DFT results

[transition-state theory on rev-vdW-DF2//r2SCAN+rVV10 (no better than guessing on published processes)] bare copper(111) versus amorphous SiO₂, OH coverage 4.1 nm⁻², initial uptake of AlCl3 after the inhibitor butanethiol (100 Pa; a layer with a one-molecule gap in each cell wherever it stays), precursor pressure of 10 Pa (remark: this method missed its lab check on sticking probabilities; first steps on ideal surfaces, not a film's selectivity; one patch of a glass that a learned potential made; the limits are for a further step that takes 1 s or no time; the reference surface relaxed to a lower form; the slab has a lower form; this approach missed its lab check on selectivity; uptake on Cu(111) is rough; uptake on SiO2 may be too high): lower bound on log10 of the ratio of uptake rates, Cu(111) to SiO₂, at 150 °C = -7.5, lower bound on log10 of the ratio of uptake rates, Cu(111) to SiO₂, at 250 °C = -9.2, upper limit of log10 of the uptake rate on Cu(111) over that on SiO₂ at 150 °C = -4.2, upper limit of log10 of the uptake rate on Cu(111) over that on SiO₂ at 250 °C = -4.2